Computed values

Compound	Symmetry	experiment	Theory	Result
Li₆V₂OF₁₁	P1	-	r²SCAN+U	average Bader charge of Li 0.92 e; average Bader charge of V 2.21 e; average Bader charge of O -1.06 e; average Bader charge of F -0.81 e
BaPd2Ga2Al	Cmcm	-	r²SCAN	principal component of the electric field gradient at the barium site -11.3 ×10²¹ V/m²; barium electric field gradient (EFG) asymmetry parameter 0.53; Ba quadrupolar coupling constant CQ (absolute value) 64.5 MHz; position of the highest-frequency peak in the barium NQR spectrum 33.8 MHz; principal component of the electric field gradient at the palladium site -5.03 ×10²¹ V/m²; palladium electric field gradient (EFG) asymmetry parameter 0.09
MgZn₂O₃	Immm	-	r²SCAN shifted to the HSE06 gap	refractive index in the long-wavelength limit 1.92; clamped-ion dielectric permittivity ε(∞) 3.70; index of refraction at 589 nm 1.96; zero-frequency electronic birefringence Δn(0) 0.013; 589 nm birefringence 0.014; reciprocal dispersive power 40
Sr₂PdZn₇	P-4m2	-	r²SCAN	number of electrons in occupied 4d states per Pd atom 9.7; normalized first moment of the occupied Pd 4d projected density of states about EF -2.95 eV; number of electrons in occupied 3d states per Zn atom 10; normalized first moment of the occupied Zn 3d projected density of states about EF -7.39 eV
TiFeGe	I4/mmm	-	r²SCAN	average interband dielectric loss factor ε″ over the 800–2500 nm band 33
Sr₃GeO	Imma	-	r²SCAN with spin–orbit coupling	valence-band spin-orbit splitting ΔSO 0.14 eV; spin splitting ΔEVB 0.00 meV; valence-band spin-splitting strength αv 0.00 eV Å; spin splitting ΔCB 0.00 meV; spin-splitting coefficient αCB 0.00 eV Å
MgRhCuIn	Pmmm	-	r²SCAN	density of states at the Fermi level 0.42 per eV per atom
CuC₈H₁₆S₄I	I4	-	r²SCAN+rVV10	energy above hull (E_hull) 68 meV per atom; E_coh per atom 4.02 eV atom⁻¹; ρ 2.24 g/cm3; energy of formation including the spin-orbit interaction -0.124 eV atom⁻¹
Cr₆CN₃	P1	-	r²SCAN	chromium 3d density of states at the Fermi energy per eV per chromium atom 0.33; carbon 2p density of states at the Fermi energy per eV per carbon atom 0.066; nitrogen 2p density of states at the Fermi energy per eV per nitrogen atom 0.044
URh₅Zn₂	I4/mmm	-	r²SCAN	U spin moment magnitude (with SOC) 0.20 μB; net spin magnetic moment including spin–orbit interaction 0.50 μB per formula unit
Rb₂CoPt₂S₄	C2/m	-	r²SCAN+rVV10 shifted to the HSE06 gap	refractive index n along [010] at λ = 589 nm 2.57; 589 nm refractive index for polarization 60° off the c-axis 2.67; refractive index for 589 nm light polarised at an angle of 30° to the a-axis 2.95
Rb3Mn2Cl7	I4/mmm	Néel temperature 64.5 K (Sr3Ti2O7 type, three-dimensional ordering, approximate)	r²SCAN+U+rVV10	Néel transition temperature 66 K; molecular-field ordering temperature 128 K; θCW -153 K; spin-wave bandwidth 13 meV; fastest spin-wave speed 6.6 km/s
AgCrTe₂	R3m	-	r²SCAN+rVV10	number of electrons in occupied 4d states per Ag atom 9.9; Ag 4d-band center vs. VBM (occupied states) -4.60 eV; number of electrons in occupied 3d states per Cr atom 4.8; Cr 3d-band center vs. VBM (occupied states) -2.57 eV; number of electrons in occupied 5s states per Te atom 1.8; Te 5s-band center vs. VBM (occupied states) -11.71 eV
ordered CaNi₂Ge₀.₅Si₁.₅	P-4m2	-	r²SCAN	elastic constant C11 201 GPa; elastic constant C12 50.8 GPa; elastic constant C13 94.0 GPa; elastic constant C33 175 GPa; elastic constant C44 68.2 GPa; elastic constant C66 41.3 GPa
Ca₃FeAlSi₃O₁₂	Ia-3	-	r²SCAN+U	energy offset ΔE to the next same-spin valence band 0.00 eV
La₂PdCuGe₄	Amm2	-	r²SCAN	hyperbolic bandwidth 0.00 eV; average interband dielectric loss factor ε″ over the 800–2500 nm band 40